| formula | symmetry | functional | mean distance from Tl to its 12 nearest neighbours [Å] |
|---|---|---|---|
| Hf3Ga3AlTl5 | F222 | r2SCAN | 3.111 |